* MgAs2O6 [P-31m], free holes: HSE06 + spin-orbit coupling highest power factor over relaxation time (300 K) 28 ×10¹⁰ W/(m K² s), highest power factor over relaxation time (600 K) 40 ×10¹⁰ W/(m K² s), highest power factor over relaxation time (900 K) 46 ×10¹⁰ W/(m K² s)
* Cu2CdGeTe3Se [Cm], free holes: HSE06 + spin-orbit coupling highest power factor over relaxation time (300 K) 4.8 ×10¹⁰ W/(m K² s), highest power factor over relaxation time (600 K) 17 ×10¹⁰ W/(m K² s), highest power factor over relaxation time (900 K) 37 ×10¹⁰ W/(m K² s)
* beta-aluminum fluoride, free holes: HSE06 + spin-orbit coupling highest power factor over relaxation time (300 K) 14 ×10¹⁰ W/(m K² s), highest power factor over relaxation time (600 K) 25 ×10¹⁰ W/(m K² s), highest power factor over relaxation time (900 K) 28 ×10¹⁰ W/(m K² s)
* BaAg2SiTe3S [Cm], n-type conduction: HSE06 + spin-orbit coupling highest power factor over relaxation time (with a coefficient of at least 100 microvolt per K, 300 K) 3.3 ×10¹⁰ W/(m K² s), highest power factor over relaxation time (with a coefficient of at least 100 microvolt per K, 600 K) 15 ×10¹⁰ W/(m K² s)
* lead zirconate [Cm], n-type conduction: HSE06 + spin-orbit coupling highest power factor over relaxation time (300 K) 2.7 ×10¹⁰ W/(m K² s), highest power factor over relaxation time (600 K) 8.3 ×10¹⁰ W/(m K² s), highest power factor over relaxation time (900 K) 19 ×10¹⁰ W/(m K² s)
* BaGaAsO [P6_3mc], free holes: HSE06 + spin-orbit coupling highest power factor over relaxation time (with a coefficient of at least 100 microvolt per K, 300 K) 3.8 ×10¹⁰ W/(m K² s), highest power factor over relaxation time (with a coefficient of at least 100 microvolt per K, 600 K) 21 ×10¹⁰ W/(m K² s)
* InPSe3S [P1], n-type conduction: HSE06 + spin-orbit coupling highest power factor over relaxation time (300 K) 4.9 ×10¹⁰ W/(m K² s), highest power factor over relaxation time (600 K) 17 ×10¹⁰ W/(m K² s), highest power factor over relaxation time (900 K) 31 ×10¹⁰ W/(m K² s)
* β-SnSe [Cmcm], holes: r2SCAN + spin-orbit coupling (remark: The undoped crystal's own electrons and holes change the coefficient by 10 μV/K or more up to 10¹⁸ per cm³ at 600 K and up to 10¹⁹ at 900 K, and the second set's often at heavier doping and lower temperature too. Those values hang on the gap, and on giving electrons and holes the same relaxation time. r2SCAN usually makes a gap too narrow. HSE06 gives these bands a gap of 0.45 eV) highest power factor over relaxation time (with a coefficient of at least 100 microvolt per K, 300 K) 10 ×10¹⁰ W/(m K² s)
* AgP3Se6 [C2], n-type conduction: HSE06 + spin-orbit coupling highest power factor over relaxation time (300 K) 6.3 ×10¹⁰ W/(m K² s), highest power factor over relaxation time (600 K) 19 ×10¹⁰ W/(m K² s), highest power factor over relaxation time (900 K) 30 ×10¹⁰ W/(m K² s)
* double perovskite cesium sodium yttrium fluoride, free holes: r2SCAN + spin-orbit coupling (remark: The holes are so heavy that they may hop rather than move in bands, which the calculation assumes) highest power factor over relaxation time (300 K) 16 ×10¹⁰ W/(m K² s), highest power factor over relaxation time (600 K) 18 ×10¹⁰ W/(m K² s), highest power factor over relaxation time (900 K) 17 ×10¹⁰ W/(m K² s)
* RhV3O9 [C2/c], electrons: r2SCAN + spin-orbit coupling (remark: The undoped crystal's own electrons and holes change the coefficient by 10 μV/K or more up to 10¹⁹ per cm³ at 900 K, and the second set's often at heavier doping and lower temperature too. Those values hang on the gap, and on giving electrons and holes the same relaxation time. r2SCAN usually makes a gap too narrow. HSE06 gives these bands a gap of 2.19 eV) highest power factor over relaxation time (300 K) 8.8 ×10¹⁰ W/(m K² s), highest power factor over relaxation time (600 K) 19 ×10¹⁰ W/(m K² s), highest power factor over relaxation time (900 K) 25 ×10¹⁰ W/(m K² s)
* α-niobium dioxide, n-type conduction: r2SCAN + spin-orbit coupling (remark: The undoped crystal's own electrons and holes change the coefficient by 10 μV/K or more up to 10¹⁹ per cm³ at 600 K and up to 10²⁰ at 900 K, and the second set's often at heavier doping and lower temperature too. Those values hang on the gap, and on giving electrons and holes the same relaxation time. r2SCAN usually makes a gap too narrow. HSE06 gives these bands a gap of 1.49 eV) highest power factor over relaxation time (300 K) 17 ×10¹⁰ W/(m K² s), highest power factor over relaxation time (600 K) 28 ×10¹⁰ W/(m K² s), highest power factor over relaxation time (900 K) 31 ×10¹⁰ W/(m K² s)
* BaCaMgAsP [Cmc2_1], n-type conduction: HSE06 + spin-orbit coupling highest power factor over relaxation time (with a coefficient of at least 100 microvolt per K, 600 K) 10 ×10¹⁰ W/(m K² s), highest power factor over relaxation time (with a coefficient of at least 100 microvolt per K, 900 K) 21 ×10¹⁰ W/(m K² s)
* BaYAuTeSe2 [Cmcm], holes: HSE06 + spin-orbit coupling highest power factor over relaxation time (300 K) 6.0 ×10¹⁰ W/(m K² s), highest power factor over relaxation time (600 K) 13 ×10¹⁰ W/(m K² s), highest power factor over relaxation time (900 K) 20 ×10¹⁰ W/(m K² s)
* CdSnSbP [Cc], free holes: HSE06 + spin-orbit coupling highest power factor over relaxation time (with a coefficient of at least 100 microvolt per K, 300 K) 4.9 ×10¹⁰ W/(m K² s), highest power factor over relaxation time (with a coefficient of at least 100 microvolt per K, 600 K) 21 ×10¹⁰ W/(m K² s)
* LiSi [I41/a], holes: HSE06 + spin-orbit coupling highest power factor over relaxation time (with a coefficient of at least 100 microvolt per K, 300 K) 10 ×10¹⁰ W/(m K² s)